triclinic Mg2P2SnTe (space group P1) by r2SCANh => volume per atom 27.4 Å3/atom
Rb3AgCl2 (space group P-62m) by PBE => volume per atom 40.9 Å3/atom